Simulation summary

According to DD-r²SCANH with spin-orbit coupling, Zn2Li3NaCl8 (R-3m, #166) has a DD-r²SCANH direct–fundamental gap difference E_g,dir − E_g of 0.00 eV.
According to DD-r²SCANH with spin-orbit coupling, PbLuCuSe3 (Cmcm) has a DD-r²SCANH direct–fundamental gap difference E_g,dir − E_g of 0.40 eV.
At the DD-r²SCANH with spin-orbit coupling level, BePbO2 (C2221, #20) shows a DD-r²SCANH direct–fundamental gap difference E_g,dir − E_g of 0.00 eV.
According to DD-r²SCANH with spin-orbit coupling, KSbSe2 (Cc, #9) has a DD-r²SCANH direct–fundamental gap difference E_g,dir − E_g of 0.04 eV.